First-principles data

skutterudite BaPt₄Ge₁₂, r2SCAN-optimized geometry by DFT-PBEsol -> ⟨v_F⟩ 4.57 ×10⁵ m/s
an isolated pair of neutral He and Ti atoms, lowest electronic state found, relative to the separate atoms by scalar-relativistic r2SCAN (remark: not checked against measurements; r2SCAN's free Ti atom has a configuration that isn't the lowest in CCSD(T)) -> E_int at R = 1.6 Å 0.853 eV, E_int at R = 1.8 Å 0.365 eV, E_int at R = 2 Å 0.193 eV, E_int at R = 2.2 Å 0.126 eV, E_int at R = 2.4 Å 0.091 eV
amorphous gallium zinc oxide with an atomic Ga:Zn ratio of 1:2, O vacancy (charge +1; the missing O was bonded to 2 Ga and 1 Zn; nearest metals Ga at 1.7 Å, Zn at 1.9 Å, Zn at 2.5 Å, Ga at 3.2 Å and Zn at 3.6 Å) by LAK on r2SCAN geometries (remark: not checked against measurements; a learned potential made the glass; this form is never the stable one in HSE06) -> standard deviation of the full EPR spectrum due to In, Ga and H hyperfine splittings 56.3 mT, square root of the second central moment of the full EPR spectrum due to In, Ga and H hyperfine interactions without the nucleus contributing most 1.5 mT, spin participation ratio (as a fraction of a cell of about 160 atoms) 0.054
Mo(110) with one threefold-site O atom per two top-layer Mo atoms (2×1 periodicity), surface Mo atom (bonded to 2 O and 10 Mo, and to Cl of the adsorbate; 1.1 Å below the adsorbate-free surface's top heavy atom) beside reacted BCl3 (split into BCl2 (on Mo and O) and Cl (on Mo)), surface coverage 0.89 nm⁻² by r2SCAN+rVV10 (remark: other products may be lower) -> distance from Mo to its nearest bonded O neighbour 2.08 Å, maximum Mo–O bond length 2.10 Å, shortest Mo-Mo bond distance 2.69 Å, length of the longest molybdenum–molybdenum bond 3.18 Å, bond length between surface Mo and adsorbate Cl 2.56 Å
gaseous Te(NMe2), name: (dimethylamido)tellurium by ωB97M-V//ωB97X-D3(BJ) (remark: not checked against measurements) -> E(neutral) − E(anion) with both at the neutral equilibrium geometry 1.19 eV, electron affinity E(optimized neutral) − E(optimized anion) 1.61 eV, anion vertical electron detachment energy (VEDE) 1.79 eV
amorphous Al₂O₃ with 7.2 OH/nm², reaction [C6H6N]* + Mo(PhEt)2 → [C6H6N]Mo(PhEt)* + PhEt (Mo(PhEt)2 = bis(ethylbenzene)molybdenum) at a full inhibitor layer of aniline (bound by aniline + OH* → C6H6N* + H2O; 4.5 per nm²), supercell area of 1.11 nm² by optB88-vdW//r2SCAN+rVV10 (remark: not checked against measurements; from a constrained structure, not a true saddle; one patch of a glass that a learned potential made; the slab has a lower form) -> saddle-point energy relative to the isolated reactants 3.26 eV
low-density amorphous structure of InGaZnO₄ at 5.53 grams per cubic centimetre, In atom (bonded to 5 O; to 6 O without the defect; 2.96 Å from the defect) at an O vacancy holding two H (charge 0; as two H on metals; the missing O was bonded to 2 In, 1 Ga and 1 Zn; nearest metals Ga at 1.7 Å, Zn at 2.1 Å, In at 2.5 Å, In at 2.8 Å and Ga at 2.9 Å) by HSE06 on r2SCAN geometries (remark: such values missed their lab check, which had only other elements; a learned potential made the glass) -> ¹¹⁵In C_Q -163 MHz
non-polar orthorhombic (Pbcn) HfO2 with Si on 6.25% of the cation sites, with the dopants filling adjacent cation planes in turn, normal to the polar phase's b axis, supercell of Hf₃₀Si₂O₆₄, σ_ij = 0 for all components by r2SCAN+rVV10 -> mean net Bader charge of Si 3.31 e, mean net Bader charge of Hf 2.74 e, mean net Bader charge of O -1.39 e
free-standing α-PbO₂-type (Pbcn) TiO₂(110) slab with 3 cation layers, indices defined for lattice constants 4.5, 5.5, 4.9 Å, nothing adsorbed by r2SCAN+rVV10 (remark: not checked against measurements) -> interlayer spacing between cation layers 1 and 2 (numbered from the surface, averaged over both faces) 3.456 Å
aqueous half-reaction [Ru(C3H4N2)(H2O)5]³⁺ + e⁻ ⇌ [Ru(C3H4N2)(H2O)5]²⁺, ligand, in any protonation state: imidazole by ωB97M-V/SMD//B3LYP-D4 with 12 explicit outer waters (remark: the method's mean absolute error on like measurements is 0.19 V) -> E° vs SHE 0.41 V
layered hexagonal AlN constrained to remain unbuckled with In/(total cations) = 8.33% and the dopants filling entire cation rows along the c direction, supercell of Al₄₄In₄N₄₈, σ_ij = 0 for all components by DFT (r2SCAN) (remark: not checked against measurements) -> energy relative to the wurtzite-type (B4) structure 299.1 meV per formula unit
Zr-alloyed Ta(110), with a top-layer Zr fraction of 0.25 by r2SCAN+rVV10 (remark: the slab's magnetism may be an artefact; the added element's arrangement is assumed) -> work function Φ 4.65 eV